Simulation summary

| compound | system | theory | remark | result |
|---|---|---|---|---|
| β-Ga2O3 (C2/m) with Tl on 1.67% of the Ga sites (6.3×10²⁰ cm⁻³) | periodic array of neutral dopants, site beside 6 O, at the undoped r2SCAN lattice, site symmetry m, no spin-orbit coupling | DFT (r2SCAN) | the same calculation in HSE06 missed its lab check; another form is close in energy, and other methods may prefer it | calculated change in the band gap on doping (between the host-like band edges) -0.065 eV |
| GaAs(110) (clean surface) | surface As atom (bonded to 3 Ga, and to Ti of the adsorbate; 0.3 Å below the adsorbate-free surface's top heavy atom) beside the adsorbed product of the step TiCl4 → TiCl3* + Cl*, θ = 0.74 nm⁻² | HSE06 ΔSCF on r²SCAN+rVV10 geometries | its lab check passed, but had no case like this; its calibration, in a metal, may not carry over; the product may have lower forms | core-level As 3d5/2 binding energy (from the vacuum level of the adsorbate-free surface, calibrated to one measured line) 46.06 eV |
| Zr segregant at the O-terminated Ir(111)/SiO$_2$(0001) coincidence interface (SiO$_2$ as α-quartz) | areal solute density 1/0.83 nm⁻², commensurate 13:4 surface cells, θ = 13.9°, ε(SiO$_2$) = -0.4%, -0.4% | DFT-PBEsol | the same calculation in r2SCAN missed its lab check; an idealized interface, with no sites tried inside the SiO2; the partner has distorted; may depend strongly on the coverage; the fracture surfaces are metastable; the bare oxygen-rich face may have a lower form | Rice-Wang change in the work of separation per solute atom (negative if embrittling) (solute on the Ir fracture surface) 2.94 eV |
| Rh(CH$_2$CHCH$_2$)(CO) adsorbed on Si-terminated MnP-structured RhSi(011) (b < a < c) precovered with 15.2 Si nm⁻² | 1.58 nm² of surface per periodic cell | r²SCAN+rVV10//rev-vdW-DF2 | the same calculation in rev-vdW-DF2 missed its lab check on clean surfaces | formation energy (against Rh(s), CH4(g), H2O(g) and H2(g)) 3.91 eV |